First-principles data

Crystal  Space group  Case  Functional  Result
hexagonal NbCrP  P-62m  (10-10) surface plane, 5.5-Å-thick slab  HSE03  mean density of states in a window of roughly ±0.2 eV centred on EF 0.428 states/eV per atom; spin polarisation of the electronic states near the Fermi level 16.02 %; maximum local spin moment 2.921 μ_B
SrPtZn  P-62m  (10-10) surface, 18.8 Å film  r²SCAN  mean density of states in a window of roughly ±0.2 eV centred on EF 0.272 states/eV per atom
CaZnPb  -  thin (10-10)-oriented layer, ~12 Å thick  r²SCAN  mean density of states in a window of roughly ±0.2 eV centred on EF 0.401 states/eV per atom
tetragonal LaCoPdP2  P4/nmm  (110) surface plane, 4.1-Å-thick slab  PBEsol  mean density of states in a window of roughly ±0.2 eV centred on EF 0.476 states/eV per atom